DFT results

Task: estimate the r²SCAN result for Y5Zr4Co4 in I4/m.
Answer: total magnetic moment per atom 0.26 μ_B/atom

Task: estimate the r²SCAN+rVV10 result for CsTl2HgBr6 in Cm.
Answer: volume 36.0 Å3/atom

Task: estimate the HSE result for GeO2N in P2/m.
Answer: calculated E_g^dir 5.21 eV and calculated band gap with SOC 5.21 eV

Task: estimate the r²SCAN+rVV10 result for C16H15N3S2 in P-1.
Answer: electron density-of-states effective mass 3.9 m_0, N_c at 300 K 1.9e+20 per cm³, energy offset of the second conduction band from the first 0.03 eV, effective hole mass 5.9 m_0, hole DOS mass m_dh 6.9 m_0 and valence band effective density of states N_v at 300 K 4.5e+20 per cm³

Task: estimate the r²SCAN+SOC result for BiMgO2F in P21/m.
Answer: magnitude of the valence-band spin splitting 0.00 meV, valence-band linear Rashba/Dresselhaus spin-splitting coefficient 0.00 eV Å, spin splitting of the conduction band 0.00 meV and SOC-induced spin-splitting parameter α (conduction band) 0.00 eV Å

Q: What does r²SCAN+rVV10 give for C13H14Cl2N2Zn in P21/m?
A: The ∂E_g/∂p is -121 meV/GPa, the calculated bandgap volume deformation potential α_V is 1.44 eV, the calculated logarithmic volume derivative of the minimum direct bandgap is 1.02 eV and the modulus of hydrostatic compression is 11.9 GPa.

Task: estimate the r²SCAN result for GdScO2 in R-3m.
Answer: average QTAIM charge of Gd 2.10 e, average QTAIM charge of Sc 0.82 e and average QTAIM charge of O -1.46 e

Q: What does r²SCAN give for Y4MgAu5 in P4/mmm?
A: The reflectance at 450 nm is 37 %, the reflectance at 550 nm is 53 %, the reflectance at 633 nm is 65 % and the reflectance at 650 nm is 66 %.

Q: What does r²SCAN give for Sc3TaN4 in Cmmm?
A: The E_form is -2.00 eV atom⁻¹.

Task: estimate the r²SCAN+rVV10 result for GaTeSe2 in P1.
Answer: calculated energy band gap 0.77 eV

Q: What does r²SCAN+rVV10 give for LiTl(IO3)4 in P-1?
A: The CB effective mass m_n* within the layers is 1.3 m_0, the electron density-of-states effective mass is 2.1 m_0, the N_c at 300 K is 7.4e+19 per cm³, the energy offset of the second conduction band from the first is 1.25 eV, the effective hole mass is 3.7 m_0 and the in-plane hole effective mass is 3.5 m_0.

Task: estimate the r²SCAN result for Ba4RhRe2O12 in R3m.
Answer: nearest-neighbour Re–O distance 1.82 Å, nearest-neighbour Rh–O distance 2.01 Å and nearest-neighbour Ba–O distance 2.82 Å

Q: What does r²SCAN give for ScAg8Zn4 in I4/mmm?
A: The distance between nearest zinc atoms is 2.56 Å, the nearest-neighbour Ag–Zn distance is 2.66 Å and the nearest-neighbour Sc–Ag distance is 3.20 Å.

Q: What does r²SCAN give for ordered Hf0.5Ti0.5 in Cmcm?
A: The bulk resistivity times mean free path along the axis where the product is largest is 16.5 ×10⁻¹⁶ Ω m² and the transport spin polarisation is -9 %.

Task: estimate the r²SCAN result for In2TiTa2S6 in C2/m.
Answer: Fermi-level DOS projected onto In 5s orbitals (per eV per In atom) 0.072, Fermi-level DOS projected onto In 5p orbitals (per eV per In atom) 0.22, Fermi-level DOS projected onto Ti 3d orbitals (per eV per Ti atom) 1.17, Fermi-level DOS projected onto Ta 5d orbitals (per eV per Ta atom) 0.62 and Fermi-level DOS projected onto S 3p orbitals (per eV per S atom) 0.093

Task: estimate the r²SCAN+rVV10 result for K2CaCu2Br6 in C2/m.
Answer: number of electrons in occupied 3p states per K atom 6.0, VBM-referenced center of mass of the occupied K 3p partial DOS -13.68 eV, number of electrons in occupied 3d states per Cu atom 9.8, VBM-referenced center of mass of the occupied Cu 3d partial DOS -0.94 eV, number of electrons in occupied 4p states per Br atom 5.7 and VBM-referenced center of mass of the occupied Br 4p partial DOS -3.14 eV

Task: estimate the r²SCAN result for Nb3Ru4Sn in Pmma.
Answer: Drude plasma energy ħΩ_p 2.88 eV, Fermi velocity v_F (rms) 2.46 ×10⁵ m/s, ρ_0 × λ 16.2 ×10⁻¹⁶ Ω m², min. plasma freq. 2.68 eV, maximum plasma energy ħω_p 3.02 eV and ρλ product along the best axis 15.5 ×10⁻¹⁶ Ω m²

Task: estimate the r²SCAN+rVV10 result for BGSe in Pmn21.
Answer: electric field gradient (EFG) V_zz at barium nuclei 2.76 ×10²¹ V/m², asymmetry parameter η of the Ba EFG tensor 0.43, unsigned quadrupole coupling constant (QCC) of Ba 15.7 MHz and highest Ba NQR frequency 8.11 MHz

Q: What does r²SCAN+U give for BaPuF5 in P4/mmm?
A: The electric field gradient (EFG) V_zz at barium nuclei is 2.56 ×10²¹ V/m², the asymmetry parameter η of the Ba EFG tensor is 0.04, the unsigned quadrupole coupling constant (QCC) of Ba is 14.6 MHz and the highest Ba NQR frequency is 7.30 MHz.

Q: What does r²SCAN give for Y6InS4 in Cmcm?
A: The Fermi-level DOS projected onto Y 4d orbitals (per eV per Y atom) is 0.66, the Fermi-level DOS projected onto In 5s orbitals (per eV per In atom) is 0.016, the Fermi-level DOS projected onto In 5p orbitals (per eV per In atom) is 0.23 and the Fermi-level DOS projected onto S 3p orbitals (per eV per S atom) is 0.049.

Task: estimate the r²SCAN result for Sr3WO6 in Cc.
Answer: CBM effective mass 2.10 m_0

Q: What does r²SCAN give for Ba2ErCu3O7 in Pmmm?
A: The electric field gradient (EFG) V_zz at barium nuclei is 10.9 ×10²¹ V/m², the asymmetry parameter η of the Ba EFG tensor is 0.91, the unsigned quadrupole coupling constant (QCC) of Ba is 61.9 MHz and the highest Ba NQR frequency is 35.0 MHz.

Q: What does r²SCAN give for LiAc2PuS5 in Cmc21?
A: The unsigned on-site spin magnetic moment (Pu, w/ SOC) is 4.46 μB.

Task: estimate the r²SCAN result for VNi3Ga2 in P4/mmm.
Answer: average QTAIM charge of V 0.99 e, average QTAIM charge of Ni -0.54 e and average QTAIM charge of Ga 0.31 e

Task: estimate the r²SCAN+rVV10 result for Ba4Sb3 in I-43d.
Answer: avg. Bader vol. (Ba) 30.4 Å^3 and avg. Bader vol. (Sb) 54.3 Å^3

Q: What does r²SCAN give for Mn2CoPt5 in Pbam?
A: The bulk resistivity times mean free path along the axis where the product is largest is 22.5 ×10⁻¹⁶ Ω m².

Task: estimate the r²SCAN+rVV10 result for C7H7ClN2O3 in C2/c.
Answer: number of electrons in occupied 2p states per N atom 2.6, VBM-referenced center of mass of the occupied N 2p partial DOS -7.15 eV, number of electrons in occupied 3p states per Cl atom 5.7 and VBM-referenced center of mass of the occupied Cl 3p partial DOS -0.35 eV

Q: What does r²SCAN give for La2NiGa7 in P4mm?
A: The reflectance at 450 nm is 57 %, the reflectance at 550 nm is 59 %, the reflectance at 633 nm is 60 % and the reflectance at 650 nm is 59 %.

Task: estimate the r²SCAN+rVV10 result for C14H12N2O4S in P21.
Answer: avg. Bader vol. (C) 10.5 Å^3, avg. Bader vol. (H) 6.2 Å^3, avg. Bader vol. (O) 17.4 Å^3, avg. Bader vol. (N) 10.0 Å^3 and avg. Bader vol. (S) 5.8 Å^3

Q: What does r²SCAN give for TaFe2Pt9 in P4/mmm?
A: The E_form is -0.47 eV atom⁻¹.

Task: estimate the r²SCAN+rVV10 result for K2MgCdAs2 in P-4m2.
Answer: energy separation between the two highest valence bands 0.00 eV

Task: estimate the r²SCAN+U result for Mg2ZnNiO4 in P2/m.
Answer: elastic tensor component C44 104 GPa, elastic tensor component C55 99.6 GPa, elastic tensor component C66 109 GPa, elastic tensor component C15 14.5 GPa, elastic tensor component C25 -13.6 GPa and elastic tensor component C35 -3.0 GPa